{"compound": "film of RbNdSe2(10-14) on CuGaTe2(110)", "method": "r2SCAN+rVV10", "work of separation [J/m²]": 0.47, "shortest distance across [Å]": 2.30, "interface dipole [eV]": -1.21}
{"compound": "amorphous Nb0.7Ta0.3O2.5 on monolayer WS2", "method": "dielectric-dependent PBE0", "remark": "a learned potential made the glass; this method failed its lab check", "computed insulator gap [eV]": 5.249}